Calculated properties

With HSE06 hybrid DFT, we obtain for MgBe2Cl6 (space group I-42d) a formation enthalpy of -1.7 eV per atom. With r2SCAN meta-GGA, we obtain for a (01-15)-oriented surface of LiGaAlSiSb (space group R3m) (remark: may be polar) a surface formation energy of 0.8 J m-2. Calculations on Cu3MgS8 (space group R-3) with r2SCAN meta-GGA yield a reflectance difference between polarizations at 633 nm of 3 points, a ⟨ε_2^inter⟩ (λ = 800–2500 nm) of 11.6, a spectrally averaged (700–1350 nm) volume-normalised absorption of a small nanosphere in water of 25.0 μm² per μm³ and a spectrally averaged (400–700 nm) volume-normalised absorption of a small nanosphere in water of 7.7 μm² per μm³. With r²SCAN+rVV10, we obtain for a (201)-oriented surface of Ag2Bi4WO10 (space group Pc) a surface formation energy of 0.8 J m-2. Calculations on LuInN2 (space group R-3m) (temperature: 300) with r²SCAN+rVV10 yield a c-axis phonon thermal conductivity κ_ph at room temperature (Boltzmann transport equation, r²SCAN meta-GGA) of 13.43 W m-1 K-1. Calculations on RbTaN2 (space group Fd-3m) with r2SCAN meta-GGA yield a net magnetic moment μ of 0.0 μB/atom. With Boltzmann equation in PET-MAD, on a structure that the potential relaxed and DFT didn't, we obtain for BaPbHf2B4O12 (space group R-3) (temperature: 300) an orientationally averaged κ_ph at room temperature from the BTE with MLIP force constants of 1.65 W m-1 K-1, a lattice contribution to the thermal conductivity at room temperature, maximum over all directions (Boltzmann transport, machine-learnt potential) of 1.87 W m-1 K-1, a lowest directional lattice thermal conductivity at room temperature from the Boltzmann transport equation with a machine-learning interatomic potential of 1.19 W m-1 K-1, a MLIP-based Boltzmann-transport lattice thermal conductivity anisotropy (highest/lowest direction) at room temperature of 1.57, a κ_L,avg (300 K, isotopically pure, BTE, MLIP) of 1.66 W m-1 K-1 and a MLIP-predicted mean relative line width of the phonon modes at room temperature from the Peierls-Boltzmann equation of 4.46 %. With r2SCAN meta-GGA, we obtain for GeSeS (space group C2) a net magnetic moment μ of 0.0 μB/atom. Calculations on CoNiBe2 (space group Fm-3m) with r²SCAN+rVV10 yield a cell volume per atom of 8 Å³/atom. With HSE06 hybrid DFT, we obtain for Cs2Mo3O10 (space group C2/c) a cell volume per atom of 20 Å³/atom. Calculations on ScWC2 (space group P63/mmc) (wavelength: 633, thickness: 10) with r2SCAN meta-GGA yield a b* of -11, a chroma C* of 15, a solar absorptivity of a planar surface of 55 %, a visible light transmittance of a film 10 nm thick of 41 %, a width of the energy window where the principal components of Re ε differ in sign of 0.00 eV and a reflectance difference between polarizations at 633 nm of 3 points. With a learned potential, on a structure that the potential relaxed and DFT didn't, we obtain for Ta6Ge6As5Se (space group P4mm) a MLIP-relaxed volume (no DFT relaxation) of 16.80 Å³/atom, a MLFF formation energy E_form of the MLFF-optimised structure without DFT re-optimisation of -0.440 eV per atom and a MLP-predicted formation energy with respect to competing phases for a structure relaxed by the MLP only, without DFT of 44 meV/atom.